DFT results

## BaSrLa2F10 (I4/mmm)
PBEsol+D3 results
remark: doubtful: it includes the strain energy of another functional's geometry
mixing energy relative to BaLaF5 and SrLaF5 in the P4/mmm structure: 3.176 meV atom⁻¹